{"formula": "Sn4Pt3La2Mg", "sg": "P-4m2", "case": "neutral missing lanthanum atom (VLa), 30-site supercell", "xc": "BEEF-vdW", "density of electronic states g(E) within roughly 0.4 eV on either side of the Fermi level [states/eV per atom]": 0.503}
{"formula": "SnCdS2", "sg": "P4/mmm", "case": "indium substitutional on tin (InSn), site fraction 1/8", "xc": "rVV10", "density of electronic states g(E) within roughly 0.4 eV on either side of the Fermi level [states/eV per atom]": 0.176}
{"formula": "Cu3NiTe4", "sg": "P-43m", "xc": "PBEsol", "density of electronic states g(E) within roughly 0.4 eV on either side of the Fermi level [states/eV per atom]": 0.683}
{"formula": "HfTiN2", "sg": "R-3m", "case": "Se substituting for N, 1 in 14", "xc": "HSE06", "density of electronic states g(E) within roughly 0.4 eV on either side of the Fermi level [states/eV per atom]": 0.302}
{"formula": "MnFePt6Ni", "sg": "Fmm2", "xc": "PBEsol", "density of electronic states g(E) within roughly 0.4 eV on either side of the Fermi level [states/eV per atom]": 0.909, "spin polarization ratio near the Fermi energy [%]": 3.83, "max. atomic spin moment m_s [Bohr magnetons]": 3.390, "ΔH_mix relative to Mn2Pt6Ni (Fmmm) and Fe2Pt6Ni (Fmmm) [meV/atom]": 2.172}
{"formula": "RuTiSr3O7", "sg": "I4mm", "xc": "HSE06", "remark": "doubtful: the run may have ended in a false, metastable or unconverged electronic or spin state", "density of electronic states g(E) within roughly 0.4 eV on either side of the Fermi level [states/eV per atom]": 0.084, "spin polarization ratio near the Fermi energy [%]": -99.70}
{"formula": "Bi2In", "sg": "P6/mmm", "xc": "r2SCAN", "remark": "doubtful", "density of electronic states g(E) within roughly 0.4 eV on either side of the Fermi level [states/eV per atom]": 0.528}
{"formula": "GaPtTi", "sg": "P6_3/mmc", "xc": "r²SCAN-L", "density of electronic states g(E) within roughly 0.4 eV on either side of the Fermi level [states/eV per atom]": 0.670}
{"formula": "Zn6Ag5La3", "sg": "C2/m", "case": "neutral silver-on-lanthanum antisite (AgLa) (17-fold site), 28-site supercell", "xc": "PBEsol", "density of electronic states g(E) within roughly 0.4 eV on either side of the Fermi level [states/eV per atom]": 0.519}
{"formula": "Ti3Hf", "sg": "Cmcm", "xc": "SCAN+rVV10", "density of electronic states g(E) within roughly 0.4 eV on either side of the Fermi level [states/eV per atom]": 1.139}
{"formula": "AlY3N", "sg": "Pm-3m", "xc": "LDA", "density of electronic states g(E) within roughly 0.4 eV on either side of the Fermi level [states/eV per atom]": 0.388}
{"formula": "CuAu3", "sg": "Pm-3m", "xc": "N12", "density of electronic states g(E) within roughly 0.4 eV on either side of the Fermi level [states/eV per atom]": 0.284}
{"formula": "Ni7Ge", "sg": "Fm-3m", "case": "silicon substitutional on germanium (SiGe), site fraction 1/4", "xc": "optB88-vdW", "density of electronic states g(E) within roughly 0.4 eV on either side of the Fermi level [states/eV per atom]": 1.288, "spin polarization ratio near the Fermi energy [%]": -35.95, "net spin magnetic moment per cell [Bohr magnetons]": 9.743, "max. atomic spin moment m_s [Bohr magnetons]": 0.516}
{"formula": "CuCaBaO3", "sg": "P-1", "case": "lead substitutional on barium (PbBa), site fraction 1/6", "xc": "PBEsol", "density of electronic states g(E) within roughly 0.4 eV on either side of the Fermi level [states/eV per atom]": 0.128}
{"formula": "linzhiite (iron disilicide)", "case": "cadmium substitutional on iron (CdFe), site fraction 1/8", "xc": "WC", "density of electronic states g(E) within roughly 0.4 eV on either side of the Fermi level [states/eV per atom]": 0.442, "spin polarization ratio near the Fermi energy [%]": 20.64, "net spin magnetic moment per cell [Bohr magnetons]": 2.42, "max. atomic spin moment m_s [Bohr magnetons]": 0.464}
{"formula": "HgInAg6Mg4", "sg": "P2/m", "xc": "rev-vdW-DF2", "density of electronic states g(E) within roughly 0.4 eV on either side of the Fermi level [states/eV per atom]": 0.246}
{"formula": "Ir4Mn", "sg": "I4/m", "xc": "WC", "remark": "not the ground state", "density of electronic states g(E) within roughly 0.4 eV on either side of the Fermi level [states/eV per atom]": 1.004, "spin polarization ratio near the Fermi energy [%]": 17.82, "max. atomic spin moment m_s [Bohr magnetons]": 2.701}
{"formula": "HfTiC2", "sg": "R3m", "case": "N substituting for C (site 8 of 8), 12.5% N", "xc": "BEEF-vdW", "density of electronic states g(E) within roughly 0.4 eV on either side of the Fermi level [states/eV per atom]": 0.181}
{"formula": "VNbTaN3", "sg": "P3m1", "xc": "HSE06", "density of electronic states g(E) within roughly 0.4 eV on either side of the Fermi level [states/eV per atom]": 0.049}
{"formula": "Ni2Co2GeSi3", "sg": "Pm", "case": "neutral silicon-on-germanium antisite (SiGe), 32-site supercell", "xc": "PBEsol", "density of electronic states g(E) within roughly 0.4 eV on either side of the Fermi level [states/eV per atom]": 0.360}
{"formula": "RhSrBaO3", "sg": "C2/m", "xc": "vdW-DF2", "density of electronic states g(E) within roughly 0.4 eV on either side of the Fermi level [states/eV per atom]": 0.413}
{"formula": "AlAu", "sg": "Pnma", "case": "zinc substitutional on aluminum (ZnAl), 12.5% Zn doping", "xc": "r2SCAN", "density of electronic states g(E) within roughly 0.4 eV on either side of the Fermi level [states/eV per atom]": 0.216}
{"formula": "YCu6Ge2", "sg": "P4/mmm", "case": "neutral H interstitial, 36-atom cell", "xc": "LDA", "density of electronic states g(E) within roughly 0.4 eV on either side of the Fermi level [states/eV per atom]": 0.297}
{"formula": "GaZn3Ag12", "sg": "P4/mmm", "case": "neutral silver-on-zinc antisite (AgZn) (site 1 of 2), 32-site supercell", "xc": "HSE06", "density of electronic states g(E) within roughly 0.4 eV on either side of the Fermi level [states/eV per atom]": 0.233}